Calculated properties

Calculations on the (112̄0) facet of HgZnSSe (R3m, No. 160) (d_slab = 6.2 Å) with LDA yield a surface energy γ of 0.5 J m-2.

With PBE, we obtain for the (100) facet of Zn₅S₂Se₂Te (I4̄m2, No. 119) (d_slab = 8.1 Å) a surface energy γ of 0.3 J m-2.